DFT results

compound & space group & system & method & remark & result \\
\hline
Fe6InSi & R-3m & - & r²SCAN & - & DOS within ~0.2 eV of EF 0.576 states/eV per atom; spin polarisation of the electronic states near the Fermi level -42.20 %; maximum local spin moment 2.674 μB \\
Sc5HfMn4 & P4/mmm & - & vdW-DF-cx & - & DOS within ~0.2 eV of EF 1.775 states/eV per atom; spin polarisation of the electronic states near the Fermi level -54.75 %; maximum local spin moment 3.152 μB \\
TaSiC2 & P-4m2 & - & MS2 & - & DOS within ~0.2 eV of EF 0.493 states/eV per atom; average Fermi velocity 4.191 10⁵ m/s \\
VNbO4 & I-4m2 & - & LAK & - & DOS within ~0.2 eV of EF 0.183 states/eV per atom; spin polarisation of the electronic states near the Fermi level 85.74 %; maximum local spin moment 1.816 μB \\
Mn6CAs2 & P-31m & under 10 GPa & r²SCAN & - & DOS within ~0.2 eV of EF 0.929 states/eV per atom; spin polarisation of the electronic states near the Fermi level 15.90 %; maximum local spin moment 0.948 μB \\
Sn7Te & Fm-3m & - & r²SCAN & - & DOS within ~0.2 eV of EF 0.622 states/eV per atom; elastic modulus C11 41.89 GPa; elastic modulus C12 50.66 GPa; elastic modulus C44 10.36 GPa \\
Ir2Te & P6_3/mmc & - & MS0 & - & DOS within ~0.2 eV of EF 0.911 states/eV per atom \\
MgIrRuFeC & Pmmm & - & r²SCAN & not the ground state & DOS within ~0.2 eV of EF 0.491 states/eV per atom; spin polarisation of the electronic states near the Fermi level -61.25 %; Voigt–Reuss–Hill shear modulus 86.77 GPa; aggregate Young's modulus Y (VRH) 228.7 GPa; maximum local spin moment 2.706 μB; Poisson's ratio (Hill) 0.318 \\
TaS2 & R-3m & uniaxial [11-20] strain of -3% & r2SCAN+rVV10 & - & DOS within ~0.2 eV of EF 0.468 states/eV per atom; average Fermi velocity 5.659 10⁵ m/s \\
TiRu2Si & Fm-3m & +1% uniaxial strain along [110], other dimensions held & LDA & - & DOS within ~0.2 eV of EF 0.036 states/eV per atom \\
TiZnAl & P6_3/mmc & +2% strain along the [1-100] axis, no transverse cell relaxation & r²SCAN & doubtful & DOS within ~0.2 eV of EF 0.482 states/eV per atom \\
Ti2TaFe & P4/mmm & - & HSE & - & DOS within ~0.2 eV of EF 0.481 states/eV per atom; average Fermi velocity 5.030 10⁵ m/s \\
Hf7Mo & I4/mmm & constrained to the Ta7Mo lattice & GGA-PBEsol & - & DOS within ~0.2 eV of EF 1.232 states/eV per atom \\
CsEuTe2 & P6_3/mmc & - & r²SCAN & - & DOS within ~0.2 eV of EF 0.802 states/eV per atom; spin polarisation of the electronic states near the Fermi level 76.86 %; maximum local spin moment 6.287 μB \\
Ir2Rh3Ag & P3m1 & uniaxial [0001] strain of +1.5% & r²SCAN & - & DOS within ~0.2 eV of EF 1.239 states/eV per atom; ΔE vs. the undeformed cell 2.799 meV per atom; uniaxial stress (+ tensile, − compressive) 4.164 GPa \\
Hf2TaS2Se4 & P3m1 & - & HSE & - & DOS within ~0.2 eV of EF 0.216 states/eV per atom \\